Compound, Case, Theory, Remark, XPS chemical shift of Co 2p3/2 from the substrate component [eV]
pristine cobalt (0001) substrate, "surface Co atom (bonded to 9 Co, and to Cl and Sn of the adsorbate; 0.1 Å above the adsorbate-free surface's top heavy atom) beside reacted SnCl4 (split into Sn (on Co) and 4 × Cl (on Co)), coverage 1.19 per nm²", RPBE ΔSCF on r2SCAN+rVV10 geometries, "its lab check passed, but had no case like this; other products may be lower; about the mean of a spin-split line", -0.21